Calculated properties

Compound	Case	Method	Remark	System potential energy measured from that of the unperturbed target and the free projectile [eV]
amorphous SiO₂ with 4.1 Si-CH₃ per nm²	one impact of a neutral 25 eV H atom, incident along the normal, on a line that passes 0.98 Å from H 1.2 Å above the top and 1.54 Å from H 1.4 Å above the top, slab at 0 K, at the moment of the greatest force on the projectile	PBEsol on r²SCAN geometries	not checked against measurements; one trajectory, not a mean; a learned potential made the glass	10.37
bare Mo(110)	one impact of a neutral 35 eV Ar atom, incident along the normal, aimed at a point 0.1 Å from the highest Mo atom, on a line that passes 0.10 Å from Mo at the top and 1.47 Å from Mo 2.1 Å below the top, slab at 0 K, at the moment of the greatest force on the projectile	PBEsol on r²SCAN geometries	not checked against measurements; one trajectory, not a mean	24.85
fluorinated (1̄11) surface of monoclinic HfO₂ with 18.3 fluorine atoms per square nanometer	one impact of a neutral 25 eV Ne atom, incident along the surface normal, aim point 0.1 Å from the topmost Hf, trajectory 0.54 Å from F (1.8 Å above the top) and 0.10 Å from a top Hf, T = 0 K, at peak force on the projectile	r²SCAN+rVV10 on r²SCAN geometries	not checked against measurements; one trajectory, not a mean	10.55
initially adsorbate-free p(2×2) asymmetric-dimer Si(100) slab with F added at an areal density of 13.5 nm⁻²	one impact of a neutral 50 eV Ar atom, incident along the normal, on a line that passes 1.99 Å from F 0.9 Å above the top and 1.23 Å from F 0.2 Å below the top, slab at 0 K, at the moment of the greatest force on the projectile	r2SCAN	not checked against measurements; one trajectory, not a mean	9.02
β-Si3N4(0001) with 6.0 NH2 and 6.0 NH per nm², after adding 2.7 HCl per nm²	one impact of a neutral 25 eV Ar atom, incident along the normal, aimed at a point 0.1 Å from the highest Si atom, on a line that passes 1.66 Å from H 4.3 Å above the top and 1.73 Å from N 3.3 Å above the top, slab at 0 K, at the moment of the greatest force on the projectile	RPBE on r²SCAN geometries	not checked against measurements; one trajectory, not a mean	8.78
pristine (100)-oriented Si₀.₅Ge₀.₅ surface with p(2×2)-ordered asymmetric dimers	one impact of a neutral 35 eV Ar atom, perpendicular impact, aimed 0.80 Å laterally from a surface Ge at the very top and 1.81 Å from a deeper Ge 1.5 Å beneath the top, 0 K slab, at the instant of greatest force on the projectile	r2SCAN	not checked against measurements; one trajectory, not a mean	15.63
monolayer of WSe2	one impact of a neutral 15 eV Ar atom, incident along the normal, aimed at a point 0.1 Å from the highest W atom, on a line that passes 1.84 Å from Se at the top and 1.87 Å from Se at the top, slab at 0 K, at the moment of the greatest force on the projectile	r²SCAN+rVV10 on r²SCAN geometries	not checked against measurements; one trajectory, not a mean	11.04
adsorbate-free amorphous Al₂O₃	one impact of a neutral 25 eV Ar atom, incident along the normal, aimed at a point 0.1 Å from the highest Al atom, on a line that passes 0.10 Å from Al 0.5 Å below the top and 1.69 Å from O at the top, slab at 0 K, at the moment of the greatest force on the projectile	RPBE on r²SCAN geometries	not checked against measurements; one trajectory, not a mean; a learned potential made the glass	13.91
single-layer MoS₂ nanosheet	one impact of a neutral 5 eV F atom, incident along the normal, aimed at a point 0.1 Å from the highest Mo atom, on a line that passes 1.77 Å from S at the top and 1.80 Å from S at the top, slab at 0 K, at the moment of the greatest force on the projectile	r2SCAN	not checked against measurements; one trajectory, not a mean	2.95